DFT results

Al on Ti's site in amorphous TiN, mean over sites by PBEsol on r2SCAN geometries (remark: not checked against measurements; a learned potential made the glass; some hops don't start from their lowest state; sites were chosen for an easy hop of the host's atom) => barrier to hop into a neighbouring Ti vacancy 0.61 eV
amorphous Ti38B25N37 with one Ti atom replaced by Ir, unweighted average over sites by DFT (r2SCAN) (remark: not checked against measurements; a learned potential made the glass; sites were chosen for an easy hop of the host's atom) => barrier to hop into a neighbouring Ti vacancy 1.93 eV
amorphous Ti47N33O20 with one Ti atom replaced by Ag, unweighted average over sites by DFT (r2SCAN) (remark: not checked against measurements; a learned potential made the glass; some hops don't start from their lowest state; only 2 sites gave a value; sites were chosen for an easy hop of the host's atom) => barrier to hop into a neighbouring Ti vacancy 0.32 eV
amorphous TiN with one Ti atom replaced by Pd, unweighted average over sites by RPBE on r2SCAN geometries (remark: not checked against measurements; a learned potential made the glass; some hops end in hardly any well; sites were chosen for an easy hop of the host's atom) => barrier to hop into a neighbouring Ti vacancy 0.44 eV, activation energy of the vacancy hop relative to Ti's own (barrier difference less binding) -0.49 eV
Na on Ti's site in amorphous Ti42C17N41, mean over sites by PBEsol on r2SCAN geometries (remark: not checked against measurements; a learned potential made the glass; only 1 site gave a value; sites were chosen for an easy hop of the host's atom) => barrier to hop into a neighbouring Ti vacancy 1.04 eV, activation energy of the vacancy hop relative to Ti's own (barrier difference less binding) -0.56 eV